{"formula": "AlSb (aluminum antimonide)", "sg": "R-3m, No. 166", "case": "external pressure of 4 GPa", "xc": "WC", "density of states N(E) averaged over approximately EF ± 0.2 eV [states/eV per atom]": 0.509, "average band velocity magnitude at EF [10⁵ m/s]": 13.87}
{"formula": "ordered ZrW0.5Mo0.5Cr", "sg": "C2/m, No. 12", "xc": "OFR2", "density of states N(E) averaged over approximately EF ± 0.2 eV [states/eV per atom]": 0.591}
{"formula": "Ti2V2C3", "sg": "R3m, No. 160", "xc": "MS0", "remark": "doubtful: the average over energy may be far from the value at the Fermi level itself, and can even change the other way", "density of states N(E) averaged over approximately EF ± 0.2 eV [states/eV per atom]": 0.385}
{"formula": "Hf2NbSe3Te3", "sg": "P3m1, No. 156", "xc": "DFT-LDA", "density of states N(E) averaged over approximately EF ± 0.2 eV [states/eV per atom]": 0.437}